Computed values

Task: estimate the rev-vdW-DF2 on r2SCAN+rVV10 geometries result for one HF molecule in amorphous Si₄₂C₁₀O₆₄ cell representing H-free SiOC with 9 at.% C (at the migration bottleneck of one glass model, inside a ring with 9 Si and 9 O members, centred 2.42 Å from the nearest atom before gas insertion, tightest contact 1.57 Å from guest H to host O) (remark: not checked against measurements; the glass is a bond-switching model; for the intact gas, which may also react with the glass).
Answer: barrier to permeation (highest point of the easiest path through the glass, relative to the free gas) -0.10 eV and barrier to diffusion (highest point of the easiest path through the glass, relative to the lowest site) 0.43 eV

Q: What does HSE06 on r2SCAN geometries give for an O atom (bonded to 3 In; 3.26 Å from the defect) at an O vacancy holding one H (charge +1; as H on metal; the missing O was bonded to 2 In, 1 Ga and 1 Zn; nearest metals In at 2.0 Å, In at 2.2 Å, Zn at 2.5 Å, Ga at 2.8 Å and Zn at 3.6 Å) in a-InGaZnO (In:Ga:Zn = 5:1:3) (remark: such values missed their lab check; a learned potential made the glass; the structure isn't a minimum in HSE06)?
A: The quadrupole coupling C_Q of ¹⁷O is 6.10 MHz.

Q: What does r2SCAN + a Boltzmann size-effect model give for tetragonal CaCo₂Si₂ (I4/mmm) (monocrystalline with (110) top facet, current flow in the plane of that facet and normal to [1-10], zero surface specularity) (remark: not checked against measurements; its bulk resistivity comes from a calculation that missed its lab check)?
A: The thin-film resistivity at 295 K (5 nm thick) is 18.7 μΩ cm, the thin-film resistivity at 295 K (10 nm thick) is 13.7 μΩ cm and the thin-film resistivity at 295 K (20 nm thick) is 10.9 μΩ cm.

Task: estimate the transition-state theory on r2SCAN+rVV10 result for the reaction [C2H5O]* + Mo(CO)6 → [C2H5O]Mo(CO)5* + CO at a full inhibitor layer of ethanol (bound by EtOH + OH* → C2H5O* + H2O; 5.4 per nm²) on amorphous Al2O3 with 7.2 OH per nm² (1.11 nm² cell, gas at 10 Pa) (remark: not checked against measurements; one patch of a glass that a learned potential made; the slab has a lower form; with estimated vibrations).
Answer: Arrhenius activation energy of the reaction from the adsorbed state (250 °C) 1.75 eV, log10 of the prefactor of the reaction from the adsorbed state in s⁻¹ (250 °C) 12.3, log10 of the rate constant of the reaction from the adsorbed state in s⁻¹ (250 °C) -4.6, log10 of the reverse rate constant in s⁻¹ (250 °C) 12.2 and log10 of the reaction probability per collision (250 °C) -16.5

Q: What does DFT-LDA give for B3-type GaN with cation-site occupancies of 25% Zn and 25% Si (fully relaxed Ga₂₄Zn₁₂Si₁₂N₄₈ supercell, one special quasi-random structure) (remark: not checked against measurements)?
A: The energy relative to the wurtzite phase is -5.4 meV per formula unit.

Task: estimate the r2SCAN meta-GGA result for the fcc Ag(111) / fcc Cu(111) junction (listed from the bottom up, matched at 3:4 surface cells, strained by up to 0.3%, each crystal's close-packed rows turned from the last one's by 30°) (remark: an idealized interface).
Answer: net Bader charge per area of the lower Ag -0.2 e/nm² and net Bader charge per area of the upper Cu 0.2 e/nm²

Task: estimate the RPBE//r2SCAN+rVV10 result for the reaction Ge2H6(g) → GeH3* + GeH3* (dissociative adsorption) at two neighbouring rebonded atoms at a step's foot (bare Ge and bare Ge) on otherwise H-covered Si(001)-(2×1) with SB steps (rebonded) (lateral cell area of 4.73 nm²) (remark: r2SCAN+rVV10 missed its lab check on barriers).
Answer: activation barrier (from the adsorbed state) 0.67 eV, transition-state energy (relative to the separated reactants) 0.69 eV and reverse barrier 2.30 eV

Task: estimate the B2GP-PLYP-D3(BJ)//ωB97X-D3(BJ) result for the gas-phase dissociative ionization e⁻ + MoO2(OEt) → MoO(OEt)⁺ + O + 2 e⁻ (remark: not checked against measurements).
Answer: thermochemical threshold energy at 0 K 14.03 eV

Q: What does r2SCAN+rVV10 give for the reaction [C5H14NSi]* + HfCl4 → Cl* + [C5H14NSi]HfCl3* at a full inhibitor layer of (dimethylamino)trimethylsilane (bound by SiMe3(NMe2) → SiC5H14N* + ½ H2; 2.0 per nm²) on bare Co(0001) surface (slab cell with a surface area of 1.47 nm²) (remark: not checked against measurements)?
A: The reaction energy (from the separated reactants to the adsorbed products) is -2.11 eV.

Task: estimate the rev-vdW-DF2//r2SCAN+rVV10 result for tricarbonyl(2,3-dimethylbutadiene)ruthenium adsorbed on amorphous TiO₂ with 4.1 OH per 100 Å² of surface (slab cell with a surface area of 1.46 nm²) (remark: not checked against measurements; one patch of a glass that a learned potential made).
Answer: molecular adsorption energy (negative if bound) -0.81 eV

Q: What does PBEsol on r2SCAN geometries give for the coherent twin boundary on (111) in GaSb (F-43m) (a rotation twin, under 2% compressive biaxial strain in the plane) (remark: not checked against measurements)?
A: The fault energy is 15.1 mJ/m².

Q: What does rev-vdW-DF2 give for CH₃CCHC(CH₂)O on Mo(110)?
A: The shortest bond from adsorbate C to surface Mo is 2.21 Å, the shortest bond from adsorbate O to surface Mo is 2.13 Å, the longest C-C bond length within the adsorbate is 1.52 Å and the C-O bond length within the adsorbate is 1.37 Å.

Q: What does LAK on r2SCAN geometries give for an O atom (bonded to 3 In and 1 Zn; 3.07 Å from the defect) at an O vacancy holding one H (charge +1; as H on metal; the missing O was bonded to 4 In; nearest metals In at 2.0 Å, In at 2.3 Å, In at 2.6 Å, In at 2.7 Å and Ga at 3.4 Å) in amorphous In-Ga-Zn oxide (In:Ga:Zn = 10:1:1) (remark: such values missed their lab check; a learned potential made the glass)?
A: The quadrupole coupling C_Q of ¹⁷O is 3.44 MHz.

Q: What does r2SCAN + T-matrix and Boltzmann transport give for a P-on-Hf substitution in monoclinic HfO₂ (charge state +1, off-center P, free-carrier scattering neglected, defect concentration 1×10²⁰ cm⁻³, directionally averaged) (remark: this method missed its lab check on dopants that give free carriers; the defect's scattering is probably a little low; the host's anharmonic force constants fit less well than usual)?
A: The lattice thermal conductivity at 300 K (with only the defect's force-constant change) is 8.61 W/(m K).

Q: What does r2SCAN+rVV10 give for ZnMe2 adsorbed on hydroxylated wurtzite ZnO(0001), with 5.6 bridging OH per nm² (coverage 0.92 per nm², reacted: split into ZnCH3 (on O) and CH3 (on Zn), 1 Zn-C bond opened) (remark: not checked against measurements; the slab has an unscreened polarization field; other products may be lower)?
A: The reactive adsorption energy from the gas (negative if exothermic) is -1.67 eV.

Q: What does DFT (PBEsol) give for a single tungsten adatom at an A-type step, with its square microfacet, on Ru(0001) (remark: the same calculation in r2SCAN+rVV10 missed its lab check on barriers; the adatom is metastable, as it's lower once it enters or rearranges the surface)?
A: The hopping barrier on the upper terrace is 0.619 eV, the hopping barrier along the step's foot is 1.245 eV, the barrier for descending the step by a hop, from its upper edge is 1.401 eV, the Ehrlich-Schwoebel barrier by a hop (descent saddle less terrace saddle) is 1.034 eV, the barrier for descending the step by exchange, from its upper edge is 0.394 eV and the Ehrlich-Schwoebel barrier by exchange (descent saddle less terrace saddle) is 0.026 eV.

Q: What does PBE0-D3(BJ)//ωB97X-D3(BJ) give for the gas-phase dissociation SiCl(OMe) → Si(OMe) + Cl (remark: not checked against measurements)?
A: The bond dissociation energy at 0 K is 4.60 eV.

Q: What does PW6B95-D3(BJ)//ωB97X-D3(BJ) give for the product complex for the gas-phase ligand-exchange reaction SiHCl₃ + AlH₃ → SiH₂Cl₂ + AlH₂Cl (multiplicity: singlet) (remark: not checked against measurements)?
A: The enthalpy at 298 K relative to the separated reactants is -105.9 kJ/mol.

Q: What does transition-state theory on RPBE//r2SCAN+rVV10 give for the etch step SF6(g) → 2 F (each on 1 Al) + SF4 (on 1 Ni), where the SF4 is held only through its F, with no bond from its S to the surface (SF6 breaking its S-F bond) on clean NiAl(110) surface (A = 0.92 nm² per surface cell) (remark: not checked against measurements; a structure isn't fully relaxed)?
A: The log10 of the rate of crossing the barrier in s⁻¹ (from the gas at 1 Torr, per free site, 25 °C) is -3.4, the log10 of the rate of crossing the barrier in s⁻¹ (from the gas at 1 Torr, per free site, 250 °C) is -0.3 and the log10 of the rate of crossing the barrier in s⁻¹ (from the gas at 1 Torr, per free site, 600 °C) is 1.6.

Task: estimate the HSE06-D3(BJ)//r2SCAN+rVV10 with a CCSD(T) cluster correction result for the etch step H(g) → H (on the site's own Si), with the surface's Si-Si (the named bond) parted (the first reaction of H• near the Si-Si back bond of (*Si)2SiCl2; once the site has reacted with 1 Cl2) on (111) surface of silicon with one Cl atop every top-layer Si atom (A = 1.15 nm² per surface cell) (remark: this method missed its lab check on barriers; an adsorbed atom starts beneath the surface; another bond may react more easily; includes the strain of a crowded layer; semilocal DFT tends to lower or remove radicals' barriers; the path was followed in a higher electronic state).
Answer: activation barrier (from the adsorbed state) 0.21 eV, transition-state energy (relative to the separated reactants) 0.20 eV and overall barrier (largest rise from any state to a later one) 0.21 eV

Q: What does r2SCAN+rVV10 give for InMe3 adsorbed on bare TiN(100) (coverage 0.86 per nm², intact) (remark: this method missed its lab check)?
A: The adsorption energy (negative if bound) is -1.48 eV.

Q: What does ωB97M(2)//PBE0-D3(BJ) give for the gas-phase reaction C2H6 → 2 CH3?
A: The reaction enthalpy at 298 K is 383.2 kJ/mol.

Task: estimate the rev-vdW-DF2 on r2SCAN+rVV10 geometries result for the reaction Si-CH3 + NH3 → Si-NH2 + CH4 of one molecule with one Si-CH3 bond in hydrogenated amorphous silicon carbide (SiC:H) with 42% H (modelled as Si40C44H60) (at one 1.89 Å bond picked as typical, with the attacked Si bonded to 4 C, and the leaving C to 3 H and 1 Si at angles of 104°, 109° and 122° to the bond) (remark: the same calculation in r2SCAN+rVV10 missed its lab check on reaction energies; the glass is a bond-switching model).
Answer: reaction energy (from the free gas and the empty glass, with the by-product removed to the gas, negative if favourable) -0.69 eV

Q: What does r2SCAN meta-GGA give for a Zn atom (bonded to 5 O; 3.88 Å from the defect) at an O vacancy holding one H (charge +1; as H on metal; the missing O was bonded to 3 In and 1 Ga; nearest metals In at 1.9 Å, In at 2.2 Å, In at 2.6 Å, Ga at 2.7 Å and In at 3.8 Å) in a-InGaZnO (In:Ga:Zn = 3:2:1) (remark: such values missed their lab check; a learned potential made the glass)?
A: The quadrupole coupling C_Q of ⁶⁷Zn is -22.8 MHz and the field-gradient asymmetry η is 0.85.

Q: What does DD-r2SCAN give for a missing S atom complexed with a missing S atom in sphalerite (ZnS) (most stable configuration of each charge state) (remark: not checked against measurements)?
A: The lowest principal value of the elastic dipole (positive if it expands the crystal) (charge +2, Fermi level at the valence band top) is -2.3 eV, the middle principal value of the elastic dipole (positive if it expands the crystal) (charge +2, Fermi level at the valence band top) is 3.2 eV and the highest principal value of the elastic dipole (positive if it expands the crystal) (charge +2, Fermi level at the valence band top) is 5.6 eV.

Task: estimate the PBEsol on r2SCAN geometries result for interstitial Mo in amorphous Zn₂SiO₄ (charge 0 e, most stable site in each amorphous cell, cell-averaged) (remark: not checked against measurements; a learned potential made the glass; charge or spin leaves the guest in some cells; an electronic state is unsure).
Answer: solution energy (against bulk Mo) 2.37 eV and solution energy (against a free Mo atom) -4.74 eV

Q: What does B2GP-PLYP-D3(BJ)//ωB97X-D3(BJ) give for the gas-phase dissociative ionization e⁻ + Hthd → (CH3)3CC(O)CHC(OH)C(CH2)(CH3)2⁺ (rearranged) + H + 2 e⁻ (parent molecule: 2,2,6,6-tetramethyl-3,5-heptanedione (enol)) (remark: this method's mean absolute error is over its lab check's limit)?
A: The thermochemical threshold energy at 0 K is 9.47 eV.

Task: estimate the r2SCAN on r2SCAN+rVV10 geometries result for a Cl atom (bonded to Si of the surface; one of 3 alike) of reacted AlCl3 (split into Al (on N) and 3 × Cl (on Si)) on pristine β-Si₃N₄(0001) (at a coverage of 0.67/nm²) (remark: the surface is metastable, as it has a lower form; other products may be lower).
Answer: Bader charge of Cl (ground state) -0.76 e, Bader charge of Cl (with the core hole, counting its charge) 0.00 e and adsorbate's gain of Bader electrons with the core hole (which overstates the charge transfer) 0.24

Q: What does HSE06 hybrid DFT give for a Ba-on-Zr substitution in t-ZrO₂?
A: The distance from the Ba atom to its nearest neighbour, O (charge 0) is 2.45 Å, the displacement of the Ba atom from the lattice site (charge 0) is 0.24 Å, the distance from the Ba atom to its nearest neighbour, O (charge -2) is 2.46 Å and the displacement of the Ba atom from the lattice site (charge -2) is 0.01 Å.

Q: What does r2SCAN meta-GGA give for interstitial Al in amorphous ZrO₂ (charge +3, Fermi level at the gap centre, ⟨lowest-energy site⟩ averaged over the simulation cells) (remark: not checked against measurements; a learned potential made the glass)?
A: The solution energy (against bulk Al) is -4.38 eV and the solution energy (against a free Al atom) is -7.97 eV.

Q: What does CCSD(T)//ωB97X-D3(BJ) give for the SiCl(AsH₃) + Cl⁺ + 2e⁻ channel in the electron ionization of gas-phase SiCl₂(AsH₃) (remark: not checked against measurements)?
A: The thermochemical threshold energy at 0 K is 17.07 eV.

Task: estimate the harmonic transition-state theory on RPBE//rev-vdW-DF2 result for the reaction H2* → 2 H* on Si-terminated CoSi2(111) precovered with 16.1 Si per nm² (lateral cell area: 1.12 nm²).
Answer: log10 of the forward rate constant in s⁻¹ (200 °C) 0.9, log10 of the forward rate constant in s⁻¹ (300 °C) 2.3, log10 of the forward rate constant in s⁻¹ (400 °C) 3.3, log10 of the backward rate constant in s⁻¹ (300 °C, per site at unit coverages) 0.7 and log10 of the reaction probability per collision from the gas (300 °C) -9.4